Calculated properties

Cd<sub>3</sub>HgS<sub>2</sub>Se<sub>2</sub> (space group Pmm2, orthorhombic), -0.75% isotropic strain within the (100) plane / PBE+D3(BJ) / theoretical E<sub>g</sub> 0.40 eV
MgCdZn<sub>2</sub>S<sub>4</sub> (space group P3m1, trigonal), +0.75% isotropic strain within the (0001) plane / HSE06+D3(BJ) / theoretical E<sub>g</sub> 2.80 eV
CoNi5O6 (space group P-3m1), -1.2% biaxial strain in the (0001) plane / PBEsol / theoretical E<sub>g</sub> 0.00 eV
HfO<sub>2</sub> (hafnium dioxide) (space group Pa-3, cubic) / rVV10 / theoretical E<sub>g</sub> 3.80 eV [expt.: HfO2 (phase not stated): band gap = 5.8 eV (approximate)]